With DFT (r2SCAN), we obtain for Cu8GaAl2 in C2/m an ε1 at 633 nm of -9.3 and an imaginary part of the dielectric constant at a wavelength of 633 nm of 8.5.

Calculations on Sr₃P₂F in C2/c with hybrid DFT (HSE06) yield a calculated direct band gap of 2.22 eV and a bandgap calculated with spin–orbit coupling (SOC) of 2.08 eV.

Calculations on Bi₄O₅I₂ in P2₁ with hybrid DFT (HSE06) yield a calculated VBM–CBM gap of 3.20 eV. In the lab, Bi4O5I2 (P21) shows an optical gap of 2.18 eV (monoclinic, previously reported value).

Calculations on GaLaGe₂ in P4/mmm with DFT (r2SCAN) yield an interband ε2 at 0.5 eV of 91, an interband ε2 at 0.75 eV of 84, an interband ε2 at 1 eV of 62, an interband ε2 at 1.25 eV of 45, an interband ε2 at 1.5 eV of 38 and an interband ε2 at 2 eV of 18.

With DFT (r2SCAN), we obtain for Tl₄Rb₂O₇ in P-31m a rubidium electric field gradient (Vzz) of -6.73 ×10²¹ V/m², an EFG asymmetry (Rb) of 0.00, a magnitude of CQ(Rb) of 21.7 MHz and a highest Rb NQR frequency of 10.9 MHz.

Calculations on Ni₂ScGe in P6₃/mmc with DFT (r2SCAN) yield a single-crystal elastic constant C11 of 278 GPa, a single-crystal elastic constant C12 of 118 GPa, a single-crystal elastic constant C13 of 81.1 GPa, a single-crystal elastic constant C33 of 207 GPa and a single-crystal elastic constant C44 of 64.7 GPa.

Calculations on CuNi₁₄Ti in P4/mmm with r2SCAN + spin-orbit coupling yield a local orbital moment on Ti for spin quantisation along the c axis of -0.005 μB and an orbital moment μL of Ti for spins parallel to the a axis of -0.008 μB.

Calculations on In₄Cu in I4/mmm with DFT (r2SCAN) yield a calculated VBM–CBM gap of 0.00 eV.